Calculated properties

compound  case  theory  remark  result
second intermediate in the aqueous cleavage of the Si-Ge bond of Si(SiH3)2(OH)-GeH3 (a cluster model of SiGe) by F⁻  3 further explicit waters, etchant at 1 mol/L, associative path; at this point: with the bond broken and a new group on the center  ωB97M-V/SMD//B3LYP-D4  -  Si-Ge WBO (bond to leaving group) 0.34; partial charge on the central Si from IAO population analysis 1.00 e; leaving-germanium IAO charge -0.24 e; Wiberg index of the Si–F bond just formed 0.49
first intermediate in the cleavage of the Si–Ge bond of the SiGe cluster model SiH(GeH₃)₂-GeH₃ by HF₂⁻ in water  3 further explicit waters, etchant at 1 mol/L, associative path; at this point: adduct  ωB97M-V/SMD//B3LYP-D4  -  Si-Ge WBO (bond to leaving group) 0.96; partial charge on the central Si from IAO population analysis 0.49 e; leaving-germanium IAO charge 0.18 e; Wiberg index of the Si–F bond just formed 0.30
first transition state for hydrolysis of the Si-Ge bond of the SiGe cluster model SiH₂(OH)-Ge(SiH₃)₃ in aqueous solution  3 further explicit waters, in pure water, associative path; at this point: Si-O forms  ωB97M-V/SMD//B3LYP-D4  the vibrations don't confirm a saddle  Si-Ge WBO (bond to leaving group) 0.79; partial charge on the central Si from IAO population analysis 1.02 e; leaving-germanium IAO charge -0.39 e; WBI(Si–O, forming) 0.26
first transition state (TS1) in the aqueous reaction of F⁻ with SiH₃-GeH₃ (SiGe model cluster, Si-Ge scission)  3 further explicit waters, etchant at 1 mol/L, associative path; at this point: Si-F forms  ωB97M-V/SMD//B3LYP-D4  -  Si-Ge WBO (bond to leaving group) 0.89; partial charge on the central Si from IAO population analysis 0.58 e; leaving-germanium IAO charge 0.10 e; WBI(Si–F, forming) 0.17
intermediate in the aqueous oxidation of the Si-Ge bond of SiHF2-GeH3 (a cluster model of SiGe) by HO2⁻  3 further explicit waters, etchant at 1 mol/L, multistep oxidation; at this point: adduct  ωB97M-V/SMD//B3LYP-D4  -  Si-Ge WBO (bond to leaving group) 0.86; partial charge on the central Si from IAO population analysis 1.36 e; leaving-germanium IAO charge 0.12 e; Wiberg index of the Si–O bond just formed 0.53
first intermediate species in the splitting of the Si–Ge linkage of SiH(SiH₃)₂–GeH₃ (a molecular cluster model of SiGe) by HF attack in water  3 further explicit waters, etchant at 1 mol/L, associative path; at this point: adduct  ωB97M-V/SMD//B3LYP-D4  -  Si-Ge WBO (bond to leaving group) 0.71; partial charge on the central Si from IAO population analysis 0.41 e; leaving-germanium IAO charge -0.03 e; Wiberg index of the Si–F bond just formed 0.29
first transition structure for hydrolytic Si–Ge bond scission aided by H₃PO₄ in SiH₂(GeH₃)-GeH₃ (a molecular model of SiGe) in aqueous medium  3 further explicit waters, etchant at 1 mol/L, direct path with no adduct; at this point: Si-O forms and Si-Ge breaks  ωB97M-V/SMD//B3LYP-D4  -  Si-Ge WBO (bond to leaving group) 0.06; partial charge on the central Si from IAO population analysis 0.81 e; leaving-germanium IAO charge -0.39 e; WBI(Si–O, forming) 0.60
first intermediate species in the splitting of the Si–Ge linkage of Si(GeH₃)F₂–GeH₃ (a molecular cluster model of SiGe) by HF attack in water  3 further explicit waters, etchant at 1 mol/L, associative path; at this point: adduct  ωB97M-V/SMD//B3LYP-D4  -  Si-Ge WBO (bond to leaving group) 0.91; partial charge on the central Si from IAO population analysis 1.27 e; leaving-germanium IAO charge 0.14 e
first intermediate in the aqueous oxidation of the Si-Ge bond of SiH2(OH)-GeH3 (a cluster model of SiGe) by peracetic acid  3 further explicit waters, etchant at 1 mol/L, multistep oxidation; at this point: adduct  ωB97M-V/SMD//B3LYP-D4  -  Si-Ge WBO (bond to leaving group) 0.92; partial charge on the central Si from IAO population analysis 0.92 e; leaving-germanium IAO charge 0.12 e
first intermediate in the aqueous cleavage of the Si-Ge bond of Si(OSiH3)3-GeH3 (a cluster model of SiGe under its native oxide) by HF2⁻  3 further explicit waters, etchant at 1 mol/L, associative path; at this point: adduct  ωB97M-V/SMD//B3LYP-D4  -  Si-Ge WBO (bond to leaving group) 0.85; partial charge on the central Si from IAO population analysis 1.57 e; leaving-germanium IAO charge 0.11 e; Wiberg index of the Si–F bond just formed 0.42
first transition state in the aqueous oxidation of the Si-Ge bond of SiH2(OH)-Ge(GeH3)3 (a cluster model of SiGe) by H2O2  3 further explicit waters, etchant at 1 mol/L, multistep oxidation; at this point: Si-O forms and 2 H transfers  ωB97M-V/SMD//B3LYP-D4  -  Si-Ge WBO (bond to leaving group) 0.84; partial charge on the central Si from IAO population analysis 0.94 e; leaving-germanium IAO charge -0.20 e; WBI(Si–O, forming) 0.42
the first transition state in the aqueous cleavage of the Si-Ge bond of SiH2(GeH3)-GeH3 (a cluster model of SiGe) by HF with acetic acid  3 further explicit waters, etchant at 1 mol/L, its parts already together, associative path; at this point: Si-F forms and 2 H transfers  ωB97M-V/SMD//B3LYP-D4  -  Si-Ge WBO (bond to leaving group) 0.83; partial charge on the central Si from IAO population analysis 0.52 e; leaving-germanium IAO charge 0.07 e; WBI(Si–F, forming) 0.22
TS1 structure on the aqueous-phase pathway for Si–Ge scission of Si(GeH₃)(OH)₂-GeH₃ (a molecular model of SiGe) by the HF₂⁻ anion  no further explicit waters, etchant at 1 mol/L, associative path; at this point: Si-F forms  ωB97M-V/SMD//B3LYP-D4  -  Si-Ge WBO (bond to leaving group) 0.90; partial charge on the central Si from IAO population analysis 1.20 e; leaving-germanium IAO charge 0.15 e; WBI(Si–F, forming) 0.19
second transition state in the aqueous oxidation of the Si-Ge bond of Si(GeH3)2F-GeH3 (a cluster model of SiGe) by HO2⁻  3 further explicit waters, etchant at 1 mol/L, multistep oxidation; at this point: Ge-O forms, Si-Ge breaks, O-O breaks and H transfer  ωB97M-V/SMD//B3LYP-D4  -  Si-Ge WBO (bond to leaving group) 0.65; partial charge on the central Si from IAO population analysis 0.89 e; leaving-germanium IAO charge 0.11 e